Calculated properties

Q: What does RPBE+D3 give for gallium-I (-2.4% isotropic strain within the (001) plane)?
A: The density of states within about 0.2 eV of the Fermi level is 0.215 states/eV per atom, the energy relative to the unstrained cell is 8.885 meV/atom and the mean in-plane stress, positive in tension is -2.811 GPa.

Task: estimate the PBEsol result for Mn6GaBi (space group P-6m2) (+1.6% uniaxial strain along [0001]).
Answer: density of states within about 0.2 eV of the Fermi level 0.942 states/eV per atom, spin polarisation near the Fermi level -0.45 % and largest spin moment on one atom 1.984 μB

Q: What does PBEsol give for TaW7 (space group C2/m) (-1.5% biaxial strain in the (001) plane)?
A: The density of states within about 0.2 eV of the Fermi level is 0.395 states/eV per atom, the energy relative to the unstrained cell is 12.36 meV/atom and the mean in-plane stress, positive in tension is -8.026 GPa.

Q: What does PBE give for RuPb2TaO6 (space group Fm-3m) (-1% isotropic strain within the (111) plane)?
A: The density of states within about 0.2 eV of the Fermi level is 0.331 states/eV per atom, the spin polarisation near the Fermi level is -80.75 %, the largest spin moment on one atom is 0.758 μB, the energy relative to the unstrained cell is 1.794 meV/atom and the mean in-plane stress, positive in tension is -2.082 GPa.

Q: What does LDA give for NbNi (space group P4/nmm) (under an applied pressure of 7.5 GPa)?
A: The density of states within about 0.2 eV of the Fermi level is 0.734 states/eV per atom and the mean Fermi velocity is 3.649 10⁵ m/s.

Task: estimate the SCAN result for Cd3Se2Te (space group P-3m1).
Answer: density of states within about 0.2 eV of the Fermi level 0.182 states/eV per atom

Task: estimate the LDA result for Cd3B2Pb3C2 (space group P-6m2) (using the Cd3B2Ge3C2 cell parameters).
Answer: density of states within about 0.2 eV of the Fermi level 0.302 states/eV per atom

Task: estimate the rSCAN result for simple cubic tin.
Answer: density of states within about 0.2 eV of the Fermi level 0.550 states/eV per atom

Q: What does r2SCAN+SOC give for ThCu2Ge2 (space group P4/nmm)?
A: The density of states within about 0.2 eV of the Fermi level is 0.259 states/eV per atom.

Q: What does r²SCAN give for TiNbRu2 (space group Fm-3m) (remark: doubtful)?
A: The density of states within about 0.2 eV of the Fermi level is 0.751 states/eV per atom.

Task: estimate the vdW-DF2 result for Ba2RuNbO6 (space group P4/mmm) (+3% biaxial strain in the (110) plane).
Answer: density of states within about 0.2 eV of the Fermi level 0.298 states/eV per atom, spin polarisation near the Fermi level -36.30 %, largest spin moment on one atom 0.876 μB, energy relative to the unstrained cell 20.59 meV/atom and mean in-plane stress, positive in tension 7.049 GPa

Q: What does PBE give for SrBaOsO4 (space group I4mm)?
A: The density of states within about 0.2 eV of the Fermi level is 0.421 states/eV per atom.